Calculated properties

ZrTi2TaN4 (zirconium titanium tantalum nitride) (P2/m), vanadium-for-Ta substitution, site fraction 1/4; r2SCAN+D3(BJ); ΔE_sub: -0.42 eV
La2Se3 (R-3c); HSE; unit-cell edge length a: 7.620 Å; unit cell dimension c: 19.94 Å
Ga5AlN3As3 (P3m1), Sn substituting for Ga (site 5 of 5), 1 in 15; r²SCAN; unit-cell edge length a: 3.612 Å; unit cell dimension c: 17.94 Å; average distance from the dopant site to its nearest neighbor: 2.133 Å; volume change per atom: 2.554 %
kesterite-type CZTSe, Cl_Se, site fraction 1/20; r²SCAN (remark: doubtful); ΔE_sub: 0.11 eV
Li2GeSO2 (Cc); r²SCAN; volumetric mass density: 3.183 g/cm³; mean nearest-neighbour distance: 1.891 Å; unit-cell edge length a: 5.699 Å; lattice parameter b: 10.33 Å; unit cell dimension c: 5.778 Å; lattice angle β of the conventional cell: 112.6 degrees
La5YBi2Te4 (lanthanum yttrium bismuth telluride) (C2); r²SCAN; near-Fermi-level density of states (DOS, window half-width ≈ 0.4 eV): 0.578 states/eV per atom; GH: 28.43 GPa; E_VRH: 72.99 GPa; excess enthalpy over a mechanical mixture of Immm Y3BiTe2 and Immm La3BiTe2: 5.179 meV per atom; Poisson's ratio (Hill): 0.283; longitudinal sound speed in the polycrystalline material: 3.691 km s⁻¹
intermetallic RhCoNiAl3 (110) surface (P4mm), 4.1 Å slab; r²SCAN (remark: doubtful); work function φ: 4.82 eV
ordered Sr0.25Ca0.75Au (P4/mmm), V_Ca× (site 1 of 3), 32-atom simulation cell; r2SCAN+SOC; near-Fermi-level density of states (DOS, window half-width ≈ 0.4 eV): 0.564 states/eV per atom
In2TeS4 (I4/m); HSE; calculated minimum direct band gap: 2.633 eV
Sn2BiTaO6 (tin bismuth tantalum oxide) (R3); GW (G0W0 from HSE06); calculated maximum gap around the Fermi energy: 3.696 eV; calculated gap between the highest occupied and lowest unoccupied levels: 3.696 eV
intermetallic AgCu4 (C2/m); MACE-MPA-0 (machine-learned potential); heat of formation: 0.07 eV per atom
monoclinic nickel tungstate (110) surface, 10.6 Å slab; GGA-PBEsol (remark: not the ground state); mean nearest-neighbour distance: 1.866 Å; film thickness t from the outermost nuclear positions: 11.77 Å; shortest interatomic distance d_min: 1.699 Å
Ag2HgGeTe3S (P1); GGA-PBEsol; heat of formation: -0.10 eV per atom
intermetallic Ti2Zn5Sn (Pbam), Zr_Ti, site fraction 1/8; HSE; near-Fermi-level density of states (DOS, window half-width ≈ 0.4 eV): 0.331 states/eV per atom
Mg2CoWO6 (magnesium cobalt tungsten oxide) (R3); PBEsol+SOC; maximum spin magnetic moment on a single atom: 2.525 μB; maximum on-site orbital magnetic moment (absolute value): 0.172 μB
intermetallic Zn2Al7 (P-31m), Ni_Zn, site fraction 1/6; HSE (remark: doubtful); near-Fermi-level density of states (DOS, window half-width ≈ 0.4 eV): 0.296 states/eV per atom